First-principles data

At the dielectric-dependent PBE0 level, a-Al0.6Sn0.4O1.03N0.44 in contact with GaN (remark: a learned potential made the glass) shows a calculated insulator gap of 3.134 eV.